First-principles data

With DFT-PBEsol, we obtain for monoclinic Sc8As4S3 (space group No. 12) a net magnetization of 0.00 μ_B/atom.

With HSEsol, we obtain for Be2Sn2AsP3 (space group C2) a net magnetization of 0.00 μ_B/atom.

With DFT-r2SCAN, we obtain for LaRu2B2 (space group Fddd) a net magnetization of 0.00 μ_B/atom.

With r2SCANh, we obtain for triclinic YAl7Te16O44 (space group No. 1) a net magnetization of 0.00 μ_B/atom.